With r2SCAN+rVV10, we obtain for the reaction OH* + HCOOH → O2CH* + H2O (surface group's replacement) on a-InGaZnO4 (6.9 OH/nm²) (1.16 nm² cell) (remark: not checked against measurements; no saddle was found; one patch of a glass that a learned potential made; the barrier from the intact adsorbed state is unknown) a barrier height relative to the starting point of the path of 0.00 eV and an overall kinetic barrier (largest E_later − E_earlier over all pairs of states, counting desorption) of 0.82 eV.
Calculations on interstitial O near the Al2O3/Ge(001) interface (1.5 Å into the Ge from interface 2, the lower (001) face of Ge against Al2O3, bonded to 2 Ge at charge 0, bonded to 1 Al + 2 Ge at charge -2) with HSE (remark: one site in one model; one charge is only metastable; not converged with the cell's size; this method missed its lab check; includes rebonding) yield an energy level above the valence band of germanium for a vertical change of charge state from -1 to 0 of -0.12 eV, a reorganization energy in the final charge state, q = -1 → 0 of 1.36 eV and a mass-weighted displacement ΔQ between charge states 0 and -1 of 12.4 amu^½ Å.
Calculations on an O atom (bonded to 4 Zn; 3.76 Å from the defect) at interstitial H (charge -1; as H on metal; nearest metals Zn at 1.7 Å, Ga at 1.7 Å, Zn at 2.7 Å, Zn at 3.0 Å and Zn at 3.1 Å) in amorphous Ga-Zn oxide (Ga:Zn = 1:2) with LAK on r2SCAN geometries (remark: such values missed their lab check; a learned potential made the glass; usually not the lowest form at this charge; the sign means little, as η is near 1) yield an oxygen-17 quadrupolar coupling C_Q of -1.24 MHz.
With rev-vdW-DF2, we obtain for Al(CH3)2Cl adsorbed on Al-terminated Al3Ti(110) precovered with 17.1 Al per nm² (1.4 nm² cell) (remark: this method missed its lab check on clean surfaces) an E_ad (negative = bound) of -0.93 eV.
With PBE0-D3(BJ) on r2SCAN+rVV10 geometries, we obtain for one CH4 molecule in amorphous As2Se3 (at one cell's bottleneck, centred 2.14 Å from the nearest atom of the undisturbed glass, closest contact H to As 2.55 Å) (remark: not checked against measurements; a learned potential made the glass; one of the path's saddles is unconfirmed, so the barrier may be too low; a lower path may be missing) an E_TS − E_gas for permeation (TS: highest point of the easiest path through the glass, gas: free-gas reference state) of 0.75 eV and an E_a for diffusion (highest transition state on the easiest route through the glass vs. the most stable site) of 1.08 eV.
Calculations on gaseous Zn2(C17H32N3)2(Et)2 in the saturated vapor over solid Zn2(C17H32N3)2(Et)2 (C17H32N3 has SMILES CCN(CC)C(=NC1CCCCC1)[N-]C1CCCCC1) (molecular crystal, space group P-1) with r2SCAN-D4//rev-vdW-DF2 (remark: the same calculation in rev-vdW-DF2 missed its lab check on differences between like compounds; melting and decomposition are ignored; this method overstates metal-organics' vapor pressures, on average over tenfold; a very soft mode may overstate the entropy and pressure) yield a y_i at T_sat(1 Torr) of 0.022.
Calculations on C on O's site with added H near the interface of amorphous Al2O3 on amorphous InGa3Zn2O8 (1.0 Å into the amorphous InGa3Zn2O8 from interface 1) with r²SCAN (remark: one site in one model; includes a wider rearrangement of the stack; not checked against measurements) yield a binding energy of H relative to a free H atom (positive if bound), charge state 0 before and after binding of 3.03 eV.
With LAK on r2SCAN geometries, we obtain for a Zn atom (bonded to 3 O at 1.88 to 1.93 Å) in amorphous Ga-Zn oxide (Ga:Zn = 1:1) (defect-free, quenched sample 3) (remark: such values missed their lab check; a learned potential made the glass) an electric quadrupole interaction constant C_Q(⁶⁷Zn) of 53.8 MHz.